trigonal ordered PtS0.2Se1.8 (P3m1, trigonal), neutral point defect V_Se (site 2 of 9), 60 atoms per supercell; rVV10; density of states within about 0.4 eV of the Fermi level 0.299 states/eV per atom